Crystal, Symmetry, Functional, Remark, Heat of formation [eV per atom]
monoclinic Mg₂BeO₃, Cc, DFT-PBEsol, -, -2.61
monoclinic Ga₅AsSb₄, Cm, SOGGA, -, -0.11
orthorhombic CsKAgF₅, Pmmm, DFT (LDA), -, -2.21
BiGaSeTe2, R-3m, DFT-HSE06, doubtful: it includes the strain energy of another functional's geometry, -0.27
LiYAl4, P-3m1, PET-OMat-S (machine-learned potential), -, -0.30
rhombohedral SrSb₂HfO₆, R3, DFT-PBEsol, -, -2.25
tetragonal Co₃SiAl₂, P4/mmm, DFT-PBEsol, -, -0.63
tetragonal Hf₃TaPd₂, P4mm, DFT-PBEsol, -, -0.41
orthorhombic Sr₂CuGa₃, Pmm2, SCAN, doubtful: it includes the strain energy of another functional's geometry, -0.45
rhombohedral La₃Au₃Bi₂SbH₃, R3, DFT (LDA), -, -0.74
hexagonal Ti₆NiAs₂, P6̄2m, DFT-r2SCAN, -, -0.76
tetragonal In₂SeBr₄, I4/mmm, DFT-PBEsol, -, -0.50